When the reaction Rh(hfac)(CO)2(g) + 11/2 H2(g) → Rh(s) + CF3CHO(g) + 3 CO(g) + 2 CH4(g) + 3 HF(g) (hfac: hexafluoroacetylacetonate) is calculated with CCSD(T) with measured sublimation enthalpies, the reaction enthalpy at 298 K is -2.24 eV. We ran ωB97M-V with measured sublimation enthalpies and rev-vdW-DF2's formation energy of the solid on the deposition of NbSi2(s) from NbCl5(g) and 13/4 SiH3N(CH3)2(g), releasing 5/4 SiCl4(g), 13/4 CH3NCH2(g) and 13/2 H2(g) (remark: this method missed its lab check) and found that its reaction enthalpy at 298 K is 0.83 eV. When the reaction 2 Ir(acac)3(g) + 9 Al(N(CH3)2)3(g) → Ir2Al9(s) + 15 CH3NCH2(g) + 12 C2H4(g) + 12 HCN(g) + 12 CO(g) + 45/2 H2(g) + 6 CH4(g) (acac: acetylacetonate) is calculated with ωB97M-V with measured sublimation enthalpies and rev-vdW-DF2's formation energy of the solid (remark: this method missed its lab check), the reaction enthalpy at 298 K is 51.21 eV. We ran ωB97M-V with measured sublimation enthalpies on the reaction Ru(CH2CHCHCH2)(PhEt)(g) + 24 O3(g) → Ru(s) + 12 CO2(g) + 8 H2(g) + 24 O2(g) (PhEt: ethylbenzene) (remark: this method missed its lab check) and found that its reaction enthalpy at 298 K is -95.58 eV. We ran ωB97M(2) with measured sublimation enthalpies on the reaction Mo(N(CH3)2)4(g) + 2 SiH(CH3)3(g) → Mo(s) + 2 Si(CH3)3(N(CH3)2)(g) + 2 HN(CH3)2(g) (remark: the same calculation in ωB97M-V missed its lab check) and found that its reaction enthalpy at 298 K is -2.91 eV. When the reaction Pt(PF3)4(g) + 2 SiH3Cl(g) → PtSi(s) + 4 PF3(g) + SiCl2(g) + 3 H2(g) is calculated with ωB97M(2) with measured sublimation enthalpies and rev-vdW-DF2's formation energy of the solid (remark: the same calculation in ωB97M-V missed its lab check), the reaction enthalpy at 298 K is 1.88 eV. We ran CCSD(T) with measured sublimation enthalpies and rev-vdW-DF2's formation energy of the solid on the reaction MoCl4(g) + Si3H8(g) → MoSi2(s) + SiCl4(g) + 4 H2(g) and found that its reaction enthalpy at 298 K is -6.02 eV. We ran ωB97M-V with measured sublimation enthalpies on the reaction Co(CO)3(NO)(g) → Co(s) + CO2(g) + 2 CO(g) + 1/2 N2(g) (remark: this method missed its lab check) and found that its reaction enthalpy at 298 K is -3.35 eV. We ran ωB97M-V with measured sublimation enthalpies and rev-vdW-DF2's formation energy of the solid on the reaction Ru(EtCp)2(g) + SiH4(g) → RuSi(s) + 2 cyclo[C(CHCH3)CHCHCHCH](g) + 3 H2(g) (remark: this method missed its lab check) and found that its reaction enthalpy at 298 K is 1.18 eV. We ran ωB97M(2) with measured sublimation enthalpies and rev-vdW-DF2's formation energy of the solid on NiSi2(s) formation via Ni(PF3)4(g) + 2 SiH4(g) → NiSi2(s) + 4 PF3(g) + 4 H2(g) (remark: the same calculation in ωB97M-V missed its lab check) and found that its reaction enthalpy at 298 K is 2.32 eV. When the reaction Ir(CH2CHCHCH2)Cp(g) + 9 HCOOH(g) → Ir(s) + 18 CO(g) + 29/2 H2(g) is calculated with ωB97M-V with measured sublimation enthalpies (remark: this method missed its lab check), the reaction enthalpy at 298 K is 12.80 eV. We ran ωB97M(2) with measured sublimation enthalpies and rev-vdW-DF2's formation energy of the solid on the reaction RuH2(PF3)4(g) + 6 Al(C2H5)3(g) → RuAl6(s) + 4 PF3(g) + 18 C2H4(g) + 10 H2(g) (remark: the same calculation in ωB97M-V missed its lab check) and found that its reaction enthalpy at 298 K is 15.43 eV. We ran ωB97M-V with measured sublimation enthalpies and rev-vdW-DF2's formation energy of the solid on the reaction Ta((CH3)3CN)(N(CH3)2)3(g) + 2 SiHCl3(g) → TaSi2(s) + CH3C(CH2)CH3(g) + 2 CH3NCH2(g) + 2 HCN(g) + 3/2 H2(g) + 6 HCl(g) (remark: this method missed its lab check) and found that its reaction enthalpy at 298 K is 9.95 eV. When the reaction 2 NiCp2(g) + SiCl4(g) + 4 H2(g) → Ni2Si(s) + 4 CpH(g) + 4 HCl(g) is calculated with CCSD(T) with measured sublimation enthalpies and rev-vdW-DF2's formation energy of the solid, the reaction enthalpy at 298 K is 0.98 eV. We ran ωB97M(2) with measured sublimation enthalpies and rev-vdW-DF2's formation energy of the solid on the reaction Rh(C2H4)2Cp(g) + 3/2 SiH2Cl2(g) → RhSi(s) + CpH(g) + 1/2 SiCl2(g) + 2 C2H4(g) + 2 HCl(g) (remark: the same calculation in ωB97M-V missed its lab check) and found that its reaction enthalpy at 298 K is 1.00 eV. We ran ωB97M-V with measured sublimation enthalpies and rev-vdW-DF2's formation energy of the solid on the reaction 3 RhH(PF3)4(g) + 4 SiH4(g) → Rh3Si4(s) + 12 PF3(g) + 19/2 H2(g) (remark: this method missed its lab check) and found that its reaction enthalpy at 298 K is -1.02 eV. When the reaction Ni(PF3)4(g) + 3/2 AlH(CH3)2(g) → NiAl(s) + 1/2 Al(CH3)3(g) + 4 PF3(g) + 3/2 CH4(g) is calculated with ωB97M(2) with measured sublimation enthalpies and rev-vdW-DF2's formation energy of the solid (remark: the same calculation in ωB97M-V missed its lab check), the reaction enthalpy at 298 K is 0.95 eV. When the net reaction W(CO)6(g) + Si2H6(g) = WSi2(s) + 6CO(g) + 3H2(g) is calculated with ωB97M(2) with measured sublimation enthalpies and rev-vdW-DF2's formation energy of the solid (remark: the same calculation in ωB97M-V missed its lab check), the reaction enthalpy at 298 K is 1.89 eV. We ran ωB97M-V with measured sublimation enthalpies and rev-vdW-DF2's formation energy of the solid on the reaction ScCp3(g) + 3 Al(CH3)3(g) → Al3Sc(s) + 24/5 CpH(g) + 33/5 H2(g) (remark: this method missed its lab check) and found that its reaction enthalpy at 298 K is 6.39 eV. When TiSi2(s) formation via TiI4(g) + 4 SiH2Cl2(g) → TiSi2(s) + 2 SiI2(g) + 8 HCl(g) is calculated with ωB97M(2) with measured sublimation enthalpies and rev-vdW-DF2's formation energy of the solid (remark: the same calculation in ωB97M-V missed its lab check), the reaction enthalpy at 298 K is 8.66 eV. We ran ωB97M-V with measured sublimation enthalpies and rev-vdW-DF2's formation energy of the solid on the reaction Co(CH2CHCH2)(CO)3(g) + Si2H6(g) → CoSi2(s) + 1/2 C2H4(g) + C2H2(g) + 3 CO(g) + 7/2 H2(g) (remark: this method missed its lab check) and found that its reaction enthalpy at 298 K is 0.23 eV. When the reaction Rh(acac)3(g) + 5 AlH(CH3)2(g) → RhAl(s) + 4 AlH2(CH3)(g) + 3 CH2CCHCCH(g) + 3 HCHO(g) + 3 CO(g) + 9 H2(g) (acac: acetylacetonate) is calculated with ωB97M-V with measured sublimation enthalpies and rev-vdW-DF2's formation energy of the solid (remark: this method missed its lab check), the reaction enthalpy at 298 K is 18.92 eV. When the reaction Ni(CH2CHCH2)Cp(g) + 3 AlH3(N(CH3)3)(g) → NiAl3(s) + 3/2 CpH(g) + 3 N(CH3)3(g) + 4 H2(g) + 1/2 CH4(g) is calculated with ωB97M-V with measured sublimation enthalpies and rev-vdW-DF2's formation energy of the solid (remark: this method missed its lab check), the reaction enthalpy at 298 K is -2.57 eV. When the reaction Ti(CH3)Cl3(g) + 3 Al(CH3)3(g) → Al3Ti(s) + 7/2 C2H6(g) + 3 CH3Cl(g) is calculated with ωB97M-V with measured sublimation enthalpies and rev-vdW-DF2's formation energy of the solid (remark: this method missed its lab check), the reaction enthalpy at 298 K is 0.62 eV.